Calculated properties

Formula & Symmetry & Case & Theory & Remark & Maximum zone-center phonon frequency (no LO-TO splitting) [1/cm] \\
\hline
PbSi$_3$C$_4$ & P3m1, trigonal & -0.75% uniaxial strain along [11-20] & PBE & without LO-TO splitting & 881 \\
hexagonal tungsten carbide & - & - & PBE & without LO-TO splitting & 603 \\